the W2Mo8Cr(100) surface [C2/m, No. 12] (t_film = 15.3 Å) was studied in PBEsol, where its computed bandgap energy equals 0.00 eV.